{"compound": "Mg14HgFeSi8O32", "space_group": "P-1, no. 2", "method": "r²SCANh", "remark": "the magnetic order is undecided", "total magnetic moment per atom [μB per atom]": 0.1}
{"compound": "Hf3OsCu2", "space_group": "P4/mmm", "method": "DFT (r2SCAN)", "total magnetic moment per atom [μB per atom]": 0.0}
{"compound": "Y5Te7", "space_group": "C2/m, no. 12", "method": "DFT (r2SCAN)", "total magnetic moment per atom [μB per atom]": 0.0}
{"compound": "Ti2PtN", "space_group": "Cmcm, no. 63", "method": "DFT-PBEsol", "total magnetic moment per atom [μB per atom]": 0.0}